Computed values

Calculations on rhombohedral AlBN₂ (R3m) (+2% equibiaxial strain in (0001)) with DFT-PBEsol yield a mean electron mass of 0.42 m_e. Calculations on trigonal ZnMgSe₂ (P3m1) with DFT-r2SCAN yield a mean electron mass of 0.16 m_e. With DFT-PBEsol, we obtain for orthorhombic NbLaSr₂O₆ (Pmm2) (+1.5% equibiaxial strain in (001)) a mean electron mass of 0.55 m_e. With PBE+D3(BJ), we obtain for monoclinic Cd₂GeSiN₄ (P2₁) a mean electron mass of 0.21 m_e.